Computed values

Q: What does DFT-r2SCAN give for the (11-20) surface of BaHfAs2 (R-3m) (4.0 Å film)?
A: The electron affinity is 2.68 eV.

Task: estimate the DFT-r2SCAN result for the calcium aluminum gallium oxide Ca2AlGaO5 (P1).
Answer: volume 11.7 Å³/atom

Task: estimate the TPSS result for Al_Ti[0] in titanium aluminum nitride TiAl3N4 (I4/mmm) (40-site supercell).
Answer: density of states within about 0.4 eV of the Fermi level 0.233 states/eV per atom

Task: estimate the DFT-r2SCAN result for Zr_Ta (site 2 of 2) in beta-TaBiO4 (1 out of 4).
Answer: net spin moment of the cell 1 μB and largest spin moment on one atom 0.210 μB

Task: estimate the SCAN result for the copper germanide Cu4Ge (P4/nbm).
Answer: density of states within about 0.4 eV of the Fermi level 0.255 states/eV per atom

Q: What does DFT-HSE06 give for ordered TiTa0.5Nb1.5 (P-1) (remark: doubtful: it includes the strain energy of another functional's geometry)?
A: The formation energy is 0.05 eV/atom.

Q: What does r2SCAN+D3(BJ) give for a neutral Cd vacancy (site 2 of 3) in Cd7HgS2Se6 (P3m1) (32-atom cell, from the pure elements) (remark: doubtful: it includes the strain energy of another functional's geometry)?
A: The formation energy is 3.98 eV.

Task: estimate the r2SCAN+D4+SOC result for V_Sb[0] (next to 4 Ga) in ordered In0.375Ga0.375Al0.25Sb (Cm) (48-atom simulation cell, with respect to the elemental phases) (remark: doubtful: it includes the strain energy of another functional's geometry).
Answer: formation energy 3.35 eV

Task: estimate the DFT-HSE06 result for the (010) surface of Al2InP2As (Cm) (10.0 Å thick layer).
Answer: calculated smallest direct gap 1.990 eV

Q: What does DFT (LDA) give for the (010) surface of Zn-Al compound ZnAl3 (C2/m) (7.0 Å thick layer) (remark: doubtful: it includes the strain energy of another functional's geometry)?
A: The surface energy is 1.07 J/m2.

Q: What does DFT-r2SCAN give for V_Zr[0] (site 1 of 5) in Sc-Zr-Al compound ScZr12Al3 (P4/mmm) (32-site supercell)?
A: The mean outward shift of the defect site's first shell of neighbours is 0.020 Å and the largest shift of a host atom is 0.035 Å.

Task: estimate the optB86b-vdW result for the (110) surface of V2MoMn (Fm-3m) (8.3 Å film).
Answer: calculated band gap 0.00 eV

Q: What does DFT-PBEsol give for the (100) surface of NbGeAs (P4/nmm) (8.9 Å film)?
A: The surface energy is 1.71 J/m2.

Task: estimate the DFT-PBEsol result for the tantalum molybdenum carbide Ta5MoC5 (P1).
Answer: density of states within about 0.4 eV of the Fermi level 0.343 states/eV per atom and energy of mixing from Mo6C5 and Ta6C5 in the C2/m structure -7.506 meV/atom

Q: What does DD-r2SCANH give for wurtzite MgSe (P63mc)?
A: The calculated band gap is 4.48 eV.
In experiments on MgSe (zincblende, F-43m), the band gap is 4.0 eV.

Q: What does DFT (LDA) give for the (11-20) surface of chromium gallium carbide Cr2GaC (R-3m) (8.5 Å thick layer)?
A: The work function is 4.31 eV.

Q: What does DFT-r2SCAN give for the (110) surface of Nb-Au compound Nb2Au3 (I4/mmm) (4.1 Å thick layer)?
A: The density of states within about 0.2 eV of the Fermi level is 1.147 states/eV per atom.

Task: estimate the DFT-r2SCAN result for YScAg4 (P4/mmm).
Answer: density of states within about 0.2 eV of the Fermi level 0.411 states/eV per atom

Task: estimate the DFT-HSE06 result for Zr2Rh2Au (P4/mbm).
Answer: density of states within about 0.4 eV of the Fermi level 0.507 states/eV per atom

Task: estimate the r2SCAN+rVV10 result for Sb_Pb in Cd3PbSSe3 (Pmm2) (1 out of 4).
Answer: net spin moment of the cell 1 μB and largest spin moment on one atom 0.312 μB

Task: estimate the EAM (force field) result for the Ta-Al compound TaAl6 (I4/mmm) (remark: doubtful: it relaxed to a cell whose proportions differ from the given one's by over 8%; without LO-TO splitting).
Answer: highest zone-center phonon frequency 279 cm-1

Task: estimate the HISS+SOC result for the (001) surface of ordered Cs0.2Rb0.8Br (I4/mmm) (17.3 Å thick layer).
Answer: electron affinity 1.21 eV

Q: What does rVV10 give for the bismuth indium telluride BiIn3Te6 (P21/m) (remark: without LO-TO splitting)?
A: The highest zone-center phonon frequency is 170 cm-1.

Task: estimate the rVV10 result for a nanosheet of VHf2S4Se2 (C2/m) (thickness 1 layer).
Answer: net magnetic moment 0.12 μB/atom